[r2SCAN on HSE06 geometries] α-quartz SiO₂, (C(O)–Zr(Si)) defect complex, charge +1, spin 1/2, about C1 symmetry, nucleus: Zr with 5 O at 1.89 to 2.58 Å and 1 C at 2.13 Å, part of the defect, 2.13 Å from the atom with the most spin (remark: a lower, rearranged state exists; the isotropic part is numerically unsure by about 3 MHz; the isotropic part lacks core polarization; in a test radical the isotropic part was over 25% off the all-electron value): a_iso(⁹¹Zr) = 19.2 MHz
[r2SCAN+rVV10//rev-vdW-DF2] NH₂NH adsorbed on a (110) molybdenum surface already carrying 2.3 ethylcyclopentadienyl ligands per square nanometer, A = 1.75 nm² (remark: the same calculation in rev-vdW-DF2 missed its lab check on clean surfaces): E_f (vs. NH₃(g), H₂(g)) = 0.36 eV
[r2SCAN] CdTe (space group F-43m) doped with 4.5×10²⁰ cm⁻³ Cl occupying 3.12% of the Te sublattice, neutral dopants in a periodic supercell, lattice constants fixed at the undoped r2SCAN+rVV10 values, without SOC (remark: the same calculation in HSE06 missed its lab check; the Fermi level is uncertain; the sampled k-points may miss some valleys): Fermi level relative to the valence band maximum = 2.074 eV, optical band gap widening = 0.972 eV
[ωB97M-V/C-PCM//B3LYP-D4] the aqueous cleavage of the Ge-Ge bond of GeH2(OH)-GeH3 (a cluster model of germanium) by F⁻ with NH4⁺, 3 further explicit waters, etchant at 1 mol/L, its parts already together, an alternative to the lowest path found, direct path with no adduct (remark: this method missed its lab check; ωB97M-V's barriers for Ge and SiGe are far above those from measured etch rates): largest free energy barrier at 25 °C measured from the reactants or any preceding minimum = 121.4 kJ mol⁻¹
[r2SCAN] In-Ga-Zn oxide (amorphous, 5:1:3 metal atomic ratio), O atom (bonded to 1 In and 3 Zn; 3.35 Å from the defect) at interstitial H (charge +1; as a hydroxyl; nearest metals In at 2.5 Å, In at 2.6 Å, Zn at 2.6 Å, In at 2.7 Å and Zn at 2.7 Å) (remark: not checked against measurements; a learned potential made the glass; without the cell's charged background, about 0.2 eV higher per unit of positive charge; with the core hole its sign may differ): ΔEB(O 1s, initial state) with respect to the pristine-film O average = -0.12 eV, initial-state chemical shift of the O 1s XPS binding energy from the same atom's defect-free value = -0.07 eV
[B3LYP-D4/C-PCM] reaction of the F⁻ anion with the silicon nitride model compound SiF₃-NH₂ to break the Si–N bond under aqueous conditions, extra explicit waters: 3, etchant: 1 M, mechanism: associative (remark: this method missed its lab check; ωB97M-V's Si-N barriers are far below those from measured etch rates): ΔG at 25 °C from the lower to the upper of the two points defining the ωB97M-V barrier = 42.5 kJ mol⁻¹
[r2SCAN] wurtzite GaN, (Li(Ga)–S(N)) defect complex, net spin moment: 1 μB for charge 0, 0 μB for charge -1 (remark: such barriers missed their lab check, and real ones can be far lower): classical electron capture barrier at charge 0 from the configuration coordinate diagram = 0.74 eV
[PBEsol on HSE06 geometries] baddeleyite-type HfO₂, (Lu(Hf)–Nb(Hf)) defect complex, charge -1, spin 1/2, about C1 symmetry, nucleus: Hf with 7 O at 2.06 to 2.25 Å, 3.44 Å from the atom with the most spin: atomic spin population (Voronoi partitioning) = 0.010 electrons
[r2SCAN ΔSCF on r2SCAN+rVV10 geometries] clean (010) surface of β-Ga₂O₃, surface Ga atom (bonded to 5 O; 1.7 Å below the adsorbate-free surface's top heavy atom) beside the adsorbed product of the step Hf(NMe2)4 → Hf(NMe2)3* + NMe2*, adsorption density 0.73 nm⁻² (remark: its lab check passed, but had no case like this; the surface is metastable, as it has a lower form; the product may have lower forms): Ga 2p3/2 relative binding energy (substrate line set to zero) = 0.59 eV, initial-state contribution to the Ga 2p3/2 core-level shift relative to the substrate peak = 0.66 eV, final-state term of ΔEB(Ga 2p3/2) relative to the substrate peak = -0.07 eV
[transition-state theory with Eckart tunneling on CCSD(T)//ωB97X-D3(BJ)] VOCl₃ + HCOOH → VO(HCOO)Cl₂ + HCl (gas-phase protonolysis) (remark: the same calculation in ωB97M-V missed its lab check on rates; its basis overbinds saddles with such heavy atoms, so the barrier is probably too low): log10 of the high-pressure-limit rate constant (cm³ molecule⁻¹ s⁻¹) at 100 °C = -19.3, log10 of the high-pressure-limit rate constant (cm³ molecule⁻¹ s⁻¹) at 200 °C = -18.3, log10 of the high-pressure-limit rate constant (cm³ molecule⁻¹ s⁻¹) at 300 °C = -17.6, log10 of the high-pressure-limit rate constant (cm³ molecule⁻¹ s⁻¹) at 400 °C = -17.1
[DD-PBE0 on HSE06 geometries] tetragonal SrTiO3 in I4/mcm, Tc on Ti's site, charge +1, spin 1, about C1 symmetry, nucleus: O with 1 Ti at 1.90 Å, 1 Tc at 2.01 Å and 2 Sr at 2.71 to 2.75 Å, 2.01 Å from the atom with the most spin (remark: some of the distortion may be the host's own): ¹⁷O A_iso = 0.98 MHz, uniaxial hyperfine constant b of the oxygen-17 nucleus (A∥ = a + 2b) = 2.47 MHz, ¹⁷O NQCC = -2.86 MHz, atomic spin population (Voronoi partitioning) = 0.071 electrons
[HSE06 on r2SCAN geometries] amorphous In-Ga oxide (In:Ga = 1:5), O atom (bonded to 3 Ga; 3.65 Å from the defect) at an O vacancy (charge +2; the missing O was bonded to 1 In and 2 Ga; nearest metals Ga at 2.1 Å, Ga at 2.3 Å, In at 2.4 Å, Ga at 3.1 Å and Ga at 3.2 Å) (remark: such values missed their lab check; a learned potential made the glass; includes a lasting rearrangement of the glass): NQCC C_Q for ¹⁷O = 6.62 MHz
[RPBE on r2SCAN geometries] Ir1 O2 in P4₂/mnm, tetragonal, vacancy-assisted La migration, on the Ir sublattice, in a pair with one Ir vacancy (remark: the same calculation in r2SCAN missed its lab check; a structure wasn't relaxed in its final electronic state): activation energy of diffusion at a fixed vacancy concentration = 3.31 eV
[HSE06-D3(BJ)//r2SCAN+rVV10 with a ωB97M-V cluster correction] Ge(100)-(2×1) surface with every surface dimer terminated by one Br per atom, etch step (*Ge)2GeBr2 + Br(g) → (*Ge)GeBr3 + *Ge• (Br• breaking the Ge-Ge back bond; once the site has reacted with 1 Br2), cell area 1.28 nm² (remark: not checked against measurements; includes the strain of a crowded layer; one ligand starts as a bridge to another atom; other bonds change too; without the halogen atom's spin-orbit coupling): reaction energy from the separated reactants to the product = -0.59 eV
[optB88-vdW//rev-vdW-DF2] Al(Me-amd)(C2H5) adsorbed on Al/Cu-terminated θ-CuAl2(101), Me-amd: N,N'-dimethylacetamidinate (remark: the same calculation in rev-vdW-DF2 missed its lab check): ΔEf [Al(s), CH₄(g), NH₃(g), H₂(g) reference] = 3.17 eV
[a mean-field microkinetic model on rev-vdW-DF2 (worse than guessing on published processes)] thermal ALD of MoSi2 on Mo/Si-terminated tetragonal MoSi2(110) from Mo(CO)6, then SiH3Cl, doses: 10 Pa for 2 s then 100 Pa for 10 s, with 5 s purges (remark: this model missed its lab check; growth from the precursor alone may be false; the model has no sink for the precursor's carbon, so any that stays limits growth; some by-products' volatility is assumed; no growth of MoSi2, with solid SiC favoured; that may be false, as this functional puts deposition too far uphill): net GPC (Mo, 100 °C) = 0.00 atoms/nm², net GPC (Si, 100 °C) = 0.00 atoms/nm², net GPC (Mo, 200 °C) = 0.070 atoms/nm², net GPC (Si, 200 °C) = 0.14 atoms/nm²
[r2SCAN with HSE06 band edges] GaAl3P4 in P-43m, Ni on Ga's site, an ordered alloy, in the growth that favours it most, with chemical potentials relative to the elements of -0.66 eV for Ni and -0.74 eV for Ga (remark: not converged with the cell's size; not checked against measurements): defect formation energy ΔHD,q (q = +1, EF = EV) = 1.91 eV
[r2SCAN ΔSCF] C-type Y₂O₃, (Si(Y)–V(Y)) defect complex, charge -2, on the Y site with 6 O at 2.25 to 2.33 Å, atom: O with 3 Y at 2.13 to 2.22 Å, 2.6 Å from the defect (remark: such values missed their lab check): O 1s core-electron binding energy shift (ΔCEBE) relative to the pristine lattice = -1.26 eV, O 1s initial-state CLS vs. defect-free bulk = -1.27 eV, screening contribution to the O 1s binding-energy shift with respect to the pristine crystal = 0.01 eV
[HSE06 (partly with r2SCAN force constants) + T-matrix and Boltzmann transport] c-BAs, Cl(As) center, charge state +2, free-carrier scattering neglected (remark: the same calculation in r2SCAN missed its lab check on dopants that give free carriers; from a small supercell, whose images affect the defect strongly; rough, as an atom is too loosely held to be harmonic): phonon thermal conductivity at room temperature and a defect density of 1 × 10¹⁷ cm⁻³ = 1580 W m-1 K-1, lattice thermal conductivity at room temperature for a defect concentration of 1 × 10¹⁸ cm⁻³ = 1280 W m-1 K-1, lattice thermal conductivity (LTC) with 1 × 10^19 defects/cm^3 at room temperature = 483 W m-1 K-1, phonon thermal conductivity at room temperature and a defect density of 1 × 10²⁰ cm⁻³ = 98.9 W m-1 K-1
[RPBE on rescaled rev-vdW-DF2 geometries] H diffusion toward the bulk at the Pd(111) surface, weakest-bound of 6 H adatoms per supercell (10.1 atoms/nm²), from its preferred subsurface site in the top 2.15 Å to its preferred site 2.15 to 4.3 Å below the surface, others still adsorbed (remark: not checked against measurements): overall activation barrier Ea (not ZPE-corrected) = 0.19 eV
[r2SCAN with HSE06 band edges] zinc-blende AlP in F4̄3m, cubic, Ba(Al) center (remark: this method missed its lab check): acceptor ionization energy (0/1-) = 1.42 eV, acceptor level (0/1-) below Ec = 0.86 eV
[r2SCAN] amorphous In-Ga-Zn oxide (In:Ga:Zn = 2:1:2), O atom (bonded to 1 In, 1 Ga and 1 Zn at 1.86 to 2.08 Å), defect-free, quenched sample 5 (remark: such values missed their lab check; a learned potential made the glass): NQCC C_Q for ¹⁷O = 5.83 MHz, electric field gradient asymmetry parameter = 0.46
[HSE06] Zn_i near the amorphous SiO₂/amorphous InGaZnO₄ interface, model 2, 6.6 Å into the amorphous InGaZnO4 from interface 2, bonded to 4 O at charge +2, Fermi level at the VBM of amorphous InGaZnO4, against hcp Zn (remark: one site in one model; includes a wider rearrangement of the stack; the defect moves or rebonds away from this site; not converged with the cell's size; a hybrid's energy for a metal is a doubtful reference; not checked against measurements): ΔEf, charge state +2 = -5.42 eV
[ωB97M-V/SMD//B3LYP-D4] the second transition state in the aqueous cleavage of the Si-N bond of SiF3-NHSiH3 (a cluster model of silicon nitride) by water, no further explicit waters, etchant at 1 mol/L, associative path; at this point: Si-N breaks: Wiberg bond order between the central Si and the leaving N = 0.06, IAO atomic charge at the Si centre = 2.12 e, leaving-nitrogen IAO charge = -1.02 e